Computed values

LaPd4Sn2 [P4_2/mnm, No. 136] by HSE06 -> N(E) within ~0.4 eV of EF 0.451 states/eV per atom